Within DFT-PBEsol, NaPd$_{2}$In (I4/mmm) is found to have a density of 8.70 g/cm³ and a states at Fermi level of 0.25 per eV per atom.